- Au$_{2}$ZnSnTe$_{4}$ (I$\bar{4}$2m), +2.25% shear strain between [110] and [001]: PBEsol+D3 (remark: doubtful: it includes the strain energy of another functional's geometry) energy relative to the unstrained cell 0.851 meV/atom